DFT results

## Rh(CH<sub>2</sub>CHCH<sub>2</sub>)<sub>2</sub>(CH<sub>2</sub>CHCH)(ads) → Rh(CH<sub>2</sub>CHCH<sub>2</sub>)<sub>2</sub>(ads) + CH<sub>2</sub>CHCH(ads) on mixed-terminated (Al/Rh) RhAl(110)
rev-vdW-DF2 results
TS Rh···C distance (bond cleavage): 2.98 Å
transition-state imaginary-mode wavenumber with immobile slab atoms, sign dropped: 44 cm^-1
net Bader charge of the adsorbate at the transition state: -2.27 e
zero-point vibrational energy correction to the forward reaction barrier: -0.08 eV

## RhCl(CO)<sub>2</sub>* → RhCl(CO)* + CO* on NH-precovered Rh(111) (6.0 NH/nm²), 1.01 nm² surface supercell
rev-vdW-DF2 results
remark: the layer rearranges into a higher form than its reference, and a lower one may exist
TS Rh···C distance (bond cleavage): 2.60 Å
transition-state imaginary-mode wavenumber with immobile slab atoms, sign dropped: 134 cm^-1
net Bader charge of the adsorbate at the transition state: -0.71 e
zero-point vibrational energy correction to the forward reaction barrier: -0.02 eV

## reaction Rh(CH2CHCH)* → Rh* + CH2CHCH* on Si-terminated MnP-type RhSi(011) (axes b < a < c)
rev-vdW-DF2 results
remark: DFT didn't follow the whole path
TS Rh···C distance (bond cleavage): 3.02 Å
transition-state imaginary-mode wavenumber with immobile slab atoms, sign dropped: 68 cm^-1
net Bader charge of the adsorbate at the transition state: -1.78 e
zero-point vibrational energy correction to the forward reaction barrier: -0.03 eV